Crystal; Space group; Functional; Result; measured
Na3Ca2UTe6; C2/m; r2SCAN+rVV10; "hole effective mass at 13° from [101] 2.2 m_e; hole effective mass at 14° from [10−1] 3.2 m_e; effective hole mass parallel to b 3.4 m_e"; -
In3Sr4; #148; r2SCAN meta-GGA; "CIELAB lightness L* 80; CIE a* 1; CIE b* 5; chroma (C*ab) 5"; -
NaO7Se2Sm; #14; r2SCAN meta-GGA; formation energy from the elements -1.79 eV/atom; -
AgIrZn2; #123; r2SCAN meta-GGA; "absorptive part of the interband relative permittivity at 0.5 eV 14; absorptive part of the interband relative permittivity at 0.75 eV 19; absorptive part of the interband relative permittivity at 1 eV 12; absorptive part of the interband relative permittivity at 1.25 eV 11; absorptive part of the interband relative permittivity at 1.5 eV 13; absorptive part of the interband relative permittivity at 2 eV 16"; -
C7H6N4Zn; C2/c; r2SCAN with spin–orbit coupling; "magnitude of the valence-band spin splitting 0.00 meV; k-linear spin-splitting coefficient of the valence band 0.00 eV Å; SOC-induced conduction-band spin splitting 0.00 meV; spin-splitting parameter α of the conduction band 0.00 eV Å"; -
BLaO12S3; #15; r2SCAN meta-GGA; "splitting between the lowest and second-lowest conduction bands 0.00 eV; m*_DOS,h 19 m_e; valence-band effective DOS at 300 K 2.1e+21 cm⁻³; VB1–VB2 splitting 0.00 eV"; -
Au2MgPd; #119; r2SCAN meta-GGA; resistivity–mean free path product along the worst axis 16.3 ×10⁻¹⁶ Ω m²; -
Au2MgMnO6; #15; r2SCAN+U; spacing between the uppermost valence band and the next one of like spin 0.00 eV; -
AgCl3Pb; #8; r2SCAN+rVV10; formation energy from the elements -1.07 eV/atom; -
ZnAs2; I4122; r2SCAN meta-GGA; electron band mass 0.19 m_e; ZnAs2 (monoclinic, P21/c): electron mass 0.35 m_e
TiZr; #26; r2SCAN meta-GGA; "absorptive part of the interband relative permittivity at 3 eV 15; absorptive part of the interband relative permittivity at 5 eV 7.8"; -
Br5Cs2LiSn; #36; r2SCAN+rVV10; centroid of the occupied Br 4p PDOS (E_VBM = 0) -1.82 eV; -